formula, space group, method, result
Ti4Fe2As3, Amm2, r2SCAN, d ln M/d ln V 1.45; bulk modulus −V(∂P/∂V) 148 GPa
Y2GaSi2, C2/m, r2SCAN, gallium electric field gradient (Vzz) -3.39 ×10²¹ V/m²; Ga-site field-gradient asymmetry parameter 0.52; absolute value of the nuclear quadrupole coupling constant of gallium 14.0 MHz; max. NQR freq. (Ga) 7.31 MHz
Cu4ScS4, I-42m, r2SCAN, "optical dielectric constant (real part, 633 nm) 6.5; imaginary dielectric function ε2(633 nm) 0.73"
Ta3W, P4/mmm, r2SCAN, modulus of rigidity (G) 69.9 GPa; elastic modulus 190 GPa; Poisson's ratio ν 0.36; density 17.3 g/cm³; bulk modulus −V(∂P/∂V) 229 GPa; A^U 0.00
Pd8Al2Si, C2/m, r2SCAN, "optical dielectric constant (real part, 633 nm) -4.9; imaginary dielectric function ε2(633 nm) 20"
Fr2RbFeF6, Fm-3m, r2SCAN+U, shortest Fe–F bond length 1.95 Å; shortest Rb–F bond length 2.70 Å; shortest Fr–F bond length 3.31 Å
Pt6Ga2B, Fm-3m, r2SCAN, DOS at EF with SOC 0.37 per eV per atom
ZrNi2Cu, Pmmn, r2SCAN, DOS at EF 0.48 per eV per atom